ordered W0.75Mo0.25Ru3 (Pmm2), Vac_W⁰ defect (site 3 of 3), periodic cell with 32 atoms / BEEF-vdW / average DOS within approximately ±0.4 eV of the Fermi level: 1.022 states/eV per atom
Nb1 S6 Se2 W3 (P-6m2), Vac_W⁰ defect (site 2 of 2), periodic cell with 36 atoms / rVV10 / average DOS within approximately ±0.4 eV of the Fermi level: 0.303 states/eV per atom